B₄NPAs₂ (R3m, #160); DFT (LDA) (remark: doubtful: it includes the strain energy of another functional's geometry); ΔHf -0.15 eV atom⁻¹
InLiO (P4/mmm, #123); DFT (PBE); density of electronic states g(E) within roughly 0.4 eV on either side of the Fermi level 0.166 states/eV per atom
Ti3Cr2N5 (C2/m); DFT (PBEsol); volume per atom 9.0 Å3/atom
Na₃Cd (Fm-3m, #225); DFT (PBEsol); crystal density 2.651 g/cm3; mean nearest-neighbor separation 3.329 Å; lattice parameter a 7.688 Å; mean Cd-site bond distance (CN = 8) 3.329 Å